{"formula": "amorphous In-Ga-Zn oxide (In:Ga:Zn = 1:3:6)", "case": "Zn atom (bonded to 4 O and 1 H; to 4 O without the defect; 1.83 Å from the defect) at an O vacancy holding one H (charge -1; as H on metal; the missing O was bonded to 1 In and 2 Zn; nearest metals Zn at 1.8 Å, In at 2.1 Å, Zn at 2.8 Å, Zn at 2.8 Å and Zn at 3.0 Å)", "xc": "HSE06 on r2SCAN geometries", "remark": "such values missed their lab check; a learned potential made the glass; it may ionize in a larger cell; metals trap two of the electrons, and in HSE06 such forms are almost never as stable as charge +1", "quadrupole coupling C_Q of ⁶⁷Zn [MHz]": -11.2}
{"formula": "underdense amorphous InGaZnO4 of density 4.75 g/cm³", "case": "Zn atom (bonded to 4 O; 2.48 Å from the defect) at interstitial H (charge -1; as a hydroxyl; nearest metals Zn at 2.5 Å, In at 2.9 Å, Ga at 3.3 Å, Ga at 3.4 Å and Zn at 3.6 Å)", "xc": "LAK on r2SCAN geometries", "remark": "such values missed their lab check; a learned potential made the glass; it may ionize in a larger cell; metals trap two of the electrons, and in HSE06 such forms are almost never as stable as charge +1; the sign means little, as η is near 1", "quadrupole coupling C_Q of ⁶⁷Zn [MHz]": 19.8}
{"formula": "amorphous indium gallium zinc oxide with an atomic ratio of In:Ga:Zn = 1:1:2", "case": "Zn atom (bonded to 4 O; 2.62 Å from the defect) at an O vacancy (charge +2; the missing O was bonded to 1 In, 1 Ga and 2 Zn; nearest metals Zn at 2.4 Å, In at 2.4 Å, Zn at 2.6 Å, Ga at 2.8 Å and Ga at 3.6 Å)", "xc": "r2SCAN", "remark": "such values missed their lab check; a learned potential made the glass; includes a lasting rearrangement of the glass", "quadrupole coupling C_Q of ⁶⁷Zn [MHz]": -28.4, "field-gradient asymmetry η": 0.09}
{"formula": "amorphous indium gallium zinc oxide with an atomic ratio of In:Ga:Zn = 1:1:4", "case": "Zn atom (with a share of the trapped electrons; neighbours O at 1.91, 1.99 and 2.10 Å; nearest metal Zn at 2.42 Å; 1.83 Å from the defect) at an O vacancy (charge 0; the missing O was bonded to 1 In and 3 Zn; nearest metals Zn at 1.5 Å, Zn at 1.7 Å, Zn at 1.8 Å, In at 2.3 Å and Zn at 3.3 Å)", "xc": "HSE06 on r2SCAN geometries", "remark": "such values missed their lab check; a learned potential made the glass", "quadrupole coupling C_Q of ⁶⁷Zn [MHz]": 21.3, "field-gradient asymmetry η": 0.79}